With HSE06 on r²SCAN geometries, we obtain for an O atom (bonded to 2 In and 1 Zn; 2.85 Å from the defect) at interstitial H (charge +1; as a hydroxyl; nearest metals Zn at 2.3 Å, In at 2.6 Å, In at 2.7 Å, In at 2.7 Å and In at 2.8 Å) in a-InZnO (In:Zn = 2:1) (remark: such values missed their lab check; a learned potential made the glass; the structure isn't a minimum in HSE06) a quadrupole coupling C_Q of ¹⁷O of 4.95 MHz.
With harmonic transition-state theory on RPBE//rev-vdW-DF2, we obtain for CH3CHCH2* → CH2CHCH2* + H* on Al/Cu-terminated θ-CuAl2(101) (remark: the reactant is unbound in this method, so this means little) a log10 of the forward rate constant in s⁻¹ (200 °C) of 8.5, a log10 of the forward rate constant in s⁻¹ (300 °C) of 9.4 and a log10 of the forward rate constant in s⁻¹ (400 °C) of 10.1.
Calculations on CH3OH adsorbed on Ru(0001) precovered with 1,5-cyclooctadiene at 1.3 molecules per nm² (1.59 nm² cell, cod: 1,5-cyclooctadiene) with RPBE//rev-vdW-DF2 (remark: the same calculation in rev-vdW-DF2 missed its lab check on clean surfaces; the clean surface's cell may differ in width) yield a change in adsorption energy from the clean surface (positive if weaker) of 0.16 eV.
With r2SCAN, we obtain for an In atom (bonded to 6 O; 3.92 Å from the defect) at an O vacancy holding one H (charge +1; as H on metal; the missing O was bonded to 1 In and 2 Zn; nearest metals Zn at 1.9 Å, Zn at 2.0 Å, In at 2.1 Å, In at 3.3 Å and Ga at 3.4 Å) in amorphous InGaZnO_x (In/Ga/Zn molar ratio 3/1/2) (remark: not checked against measurements; a learned potential made the glass; without the cell's charged background, about 0.2 eV higher per unit of positive charge; with the core hole its sign may differ) an initial-state In 1s binding-energy shift (relative to its element's mean in the defect-free film) of -0.26 eV and an initial-state In 1s binding-energy shift (relative to the same atom without the defect) of 0.03 eV.
Calculations on a Zn–Cr defect pair (Zn_Si–Cr_i) in silicon-I (charge +1, spin 3/2, about C3v symmetry, nucleus: Cr with 1 Zn at 2.45 Å and 9 Si at 2.57 to 2.87 Å, part of the defect and with the most spin) with PBEsol on HSE06 geometries (remark: may be spin-contaminated) yield a net spin on the atom (in its Voronoi cell) of 2.721 electrons.
Calculations on a F–Nb defect pair (F_O–Nb_Hf) in monoclinic hafnium oxide [P21/c, #14] (charge +1, spin 1/2, on the O site with 3 Hf at a mean 2.08 Å, about C1 symmetry, nucleus: Hf with 7 O at 2.03 to 2.28 Å, 3.35 Å from the atom with the most spin) with DD-PBE0 on HSE06 geometries yield a net spin on the atom (in its Voronoi cell) of 0.002 electrons.
Calculations on a Mg–vacancy defect pair (Mg_Ga–V_As) in zinc-blende gallium arsenide [F-43m, #216] (most stable geometry for each charge state) with HSEsol yield a relaxation volume (charge -1, Fermi level at the valence band top) of -17.8 Å³, a relaxation volume (charge -1, Fermi level at the conduction band bottom) of -35.5 Å³, a slope of the formation energy with tensile biaxial strain in the (001) plane (charge -1, Fermi level at the valence band top, minimum over orientations) of 62 meV/%, a slope of the formation energy with tensile biaxial strain in the (001) plane (charge -1, Fermi level at the valence band top, maximum over orientations) of 166 meV/%, a slope of the formation energy with tensile strain under uniaxial stress along [110] (charge -1, Fermi level at the valence band top, minimum over orientations) of 4 meV/% and a slope of the formation energy with tensile strain under uniaxial stress along [110] (charge -1, Fermi level at the valence band top, maximum over orientations) of 101 meV/%.
Calculations on the reaction Rh(C2H4)2(acac)* → Rh(C2H4)2* + acac* on Rh(111) precovered with 10.2 O per nm² (1.57 nm² cell, acac: acetylacetonate) with harmonic transition-state theory on rev-vdW-DF2 (remark: this method missed its lab check on clean surfaces' barriers; may be too fast, as any rise to the separated fragments isn't counted) yield a log10 of the reaction probability per collision from the gas (300 °C, if the layer doesn't block it) of -7.3.
With r²SCAN on r²SCAN+rVV10 geometries, we obtain for a surface O atom (bonded to 2 Ti, and to Si of the adsorbate; 1.1 Å below the adsorbate-free surface's top heavy atom) beside intact adsorbed trisilylamine on hydroxylated (001) surface of anatase TiO2 with 4.7 terminal OH groups per nm² (0.78 nm⁻² coverage) (remark: the real surface's full reconstruction is left out) a Bader charge of O (ground state) of -1.40 e and a Bader charge of O (with the core hole, counting its charge) of -0.86 e.
Calculations on interstitial-type O defect near the boundary of non-crystalline Al2O3 on non-crystalline SiO2 (2.7 Å from interface 1 in a-Al2O3, coordinated by 1 Al and 1 Si in the 0 charge state and by 3 Al in the -2 charge state) with HISS (remark: one site in one model; a metastable level in HSE06; includes a wider rearrangement of the stack; not converged with the cell's size; its depth differs with its charge; the same calculation in HSE06 missed its lab check) yield a transition level above valence band of amorphous Al2O3 (-1/-2) of 1.03 eV.
Calculations on an N atom (bonded to 2 C and Si) of intact adsorbed SiH2(NMe2)2 on clean Cu(111) surface (1.14 nm⁻² coverage) with RPBE ΔSCF on r²SCAN+rVV10 geometries (remark: its lab check passed, but had no case like this; the hole is probably overscreened in this small cell) yield a core-level N 1s binding energy (from the Fermi level, calibrated to one measured line) of 398.70 eV.
With G0W0@ωB97X-D3(BJ)//ωB97X-D3(BJ), we obtain for gaseous CFClBrI (name: bromochlorofluoroiodomethane) (remark: not checked against measurements) a binding energy of occupied level 10 (counted from the highest, with levels of like energy grouped) of 21.1 eV, a binding energy of occupied level 11 (counted from the highest, with levels of like energy grouped) of 22.9 eV, a binding energy of occupied level 12 (counted from the highest, with levels of like energy grouped) of 25.5 eV, a binding energy of occupied level 13 (counted from the highest, with levels of like energy grouped) of 27.7 eV and a binding energy of occupied level 14 (counted from the highest, with levels of like energy grouped) of 39.2 eV.
Calculations on S on N's site next to a vacancy of Al in wurtzite AlN [P63mc] (net spin 3 μB at charge +1 and 2 μB at charge 0) with r2SCAN (remark: the spin is unsure; such values missed their lab check) yield a relaxation energy (charge +1, from the geometry of charge 0) of 0.68 eV, a Huang Rhys factor (charge +1, from the geometry of charge 0) of 10, an effective phonon energy (charge +1, along the +1/0 configuration coordinate) of 57 meV, a relaxation energy (charge 0, from the geometry of charge +1) of 0.53 eV, a Huang Rhys factor (charge 0, from the geometry of charge +1) of 7.5 and an effective phonon energy (charge 0, along the +1/0 configuration coordinate) of 57 meV.
With DD-RSH-CAM, we obtain for a Li-for-Ti substitution (Li_Ti) in cubic strontium titanate [Pm-3m, #221] (remark: this charge state isn't settled) a distance from the Li atom to its nearest neighbour, O (charge +1) of 1.81 Å, a displacement of the Li atom from the lattice site (charge +1) of 0.37 Å, a distance from the Li atom to its nearest neighbour, O (charge 0) of 1.85 Å, a displacement of the Li atom from the lattice site (charge 0) of 0.37 Å, a distance from the Li atom to its nearest neighbour, O (charge -3) of 2.08 Å and a displacement of the Li atom from the lattice site (charge -3) of 0.01 Å.
Calculations on CO(ads) on HfSi(210) (Si-term., b < c < a) with detailed balance with unit sticking on optB88-vdW//rev-vdW-DF2 (remark: the same calculation in rev-vdW-DF2 missed its lab check on binding energies) yield a log10 of the desorption rate constant in s⁻¹ (200 °C) of 2.2, a log10 of the desorption rate constant in s⁻¹ (300 °C) of 4.6 and a log10 of the desorption rate constant in s⁻¹ (400 °C) of 6.3.
Calculations on an Al atom (bonded to 3 O at 1.73 to 1.88 Å and 1 Al at 2.81 Å; 1.5 Å from the defect's centre; 3.4 Å into the amorphous Al2O3 from the interface) at an O vacancy (charge 0; 4.3 Å into the amorphous Al2O3 from the interface) in a stack of Al2O3 on (001) silicon with PBEsol ΔSCF on HSE06 geometries (remark: atoms' shifts narrowly missed their lab check; one small model of the interface; the frozen core made Al's shifts 12% off in test molecules) yield a core-level Al 2p binding-energy shift (relative to the mean line inside the amorphous Al2O3 without the defect) of -1.31 eV, an initial-state part of the Al 2p shift (relative to the mean line inside the amorphous Al2O3 without the defect) of -0.64 eV and a final-state (screening) part of the Al 2p shift (relative to the mean line inside the amorphous Al2O3 without the defect) of -0.67 eV.